Calculated properties

zinc-blende SiGe (F-43m), Co on Si's site, an ordered alloy, charge -1, spin 1, about Cs symmetry, nucleus: Ge with 1 Co at 2.36 Å and 3 Si at 2.39 to 2.40 Å, 2.36 Å from the atom with the most spin
functional: HSE06 hybrid DFT
remark: the isotropic part lacks core polarization
smallest-magnitude principal value of the ⁷³Ge hyperfine tensor: -11.3 MHz
⁷³Ge hyperfine principal value A<sub>2</sub> (ordered by magnitude): -11.7 MHz
principal component of A(⁷³Ge) with the largest absolute value: -13.1 MHz

InGaZnO<sub>4</sub> (amorphous, quench rate = 3 K/ps), In atom (bonded to 6 O; to 5 O without the defect; 2.72 Å from the defect) at interstitial H (charge -1; as a hydroxyl; nearest metals Zn at 2.5 Å, In at 2.6 Å, In at 2.7 Å, In at 2.7 Å and In at 2.7 Å)
functional: LAK on r2SCAN geometries
remark: such values missed their lab check, which had only other elements; a learned potential made the glass; metals trap two of the electrons, and in HSE06 such forms are almost never as stable as charge +1; includes a lasting rearrangement of the glass
C_Q(¹¹⁵In): 179 MHz

gaseous TiCpBr, name: bromo(cyclopentadienyl)titanium
functional: G0W0@ωB97X-D3(BJ)//ωB97X-D3(BJ)
remark: not checked against measurements
ionisation energy of occupied level 7, counted from the highest, degenerate levels grouped: 10.9 eV
ionisation energy of occupied level 8, counted from the highest, degenerate levels grouped: 13.7 eV
ionisation energy of occupied level 9, counted from the highest, degenerate levels grouped: 13.9 eV
ionisation energy of occupied level 10, counted from the highest, degenerate levels grouped: 14.3 eV
ionisation energy of occupied level 11, counted from the highest, degenerate levels grouped: 18.1 eV
ionisation energy of occupied level 12, counted from the highest, degenerate levels grouped: 18.6 eV

IrSi (Pnma), vacancy-assisted ruthenium migration, at an Ir lattice site with a paired Ir vacancy, cell axes ordered b < a < c, rich limits bounded by the pure elements or by spontaneously forming vacancies, no competing compounds included
functional: RPBE on r2SCAN geometries
remark: the same calculation in r2SCAN missed its lab check; an upper bound; diffusion in real samples may be far faster
Q with thermal equilibrium vacancies (Ir-rich limit): 4.21 eV
Q with thermal equilibrium vacancies (Si-rich limit): 2.88 eV